Calculated properties

Formula  Symmetry  System  Theory  Remark  Heat of formation [eV/atom]  experiment
Au₂In  P6₃/mmc  -  optB88-vdW  -  -0.08  -
ordered Mg₀.₅Cd₀.₅F₂  Cmmm  -  PBE  -  -2.83  -
Ru2IrNi  P3m1  -  PET-OMat-S (machine-learned potential)  -  0.03  -
B3As2Sb  Cc  -  PET-MAD-S 1.6 (machine-learned potential)  -  0.06  -
Sr2HfRuO6  P4/mbm  -  LAK  doubtful: it includes the strain energy of another functional's geometry  -2.89  -
CaHfAu₂Sn₄  P4/mmm  -  PBE  doubtful: it includes the strain energy of another functional's geometry  -0.31  -
CdHgTe2  R3m  -  PET-OMat-S (machine-learned potential)  -  -0.31  -
Mg₃Pd₃As₄  P4̄3m  -  PET-OMat-S (machine-learned potential)  -  -0.31  -
VSnTe₄  P3m1  in the ferromagnetic phase  PBE+D3(BJ)  -  -0.13  -
NiCu  Pm3̄m  -  PBE  -  0.09  -
strontium lanthanum aluminate  I4mm  -  r2SCAN  -  -3.50  -
HfTiSi4  Amm2  -  PW91  doubtful: it includes the strain energy of another functional's geometry  -0.51  -
Mo2Cr2CN3  P-3m1  -  PBEsol  -  -0.55  -
yttrium orthoaluminate  Cm  -  MACE-MPA-0 (machine-learned potential)  -  -3.20  YAlO3 (perovskite, Pnma): formation enthalpy = -1813.4 kJ/mol (298 K)
DyFe₆Ga₆  Immm  -  PBE  -  -0.31  -
Ga₂In₂AsSb₃  Pm  -  PBEsol  -  -0.07  -